DFT results

## NaBeP (P4/nmm, tetragonal), (100) facet, 7.5 Å film
GGA-PBEsol results
conduction band minimum below the vacuum level: 2.46 eV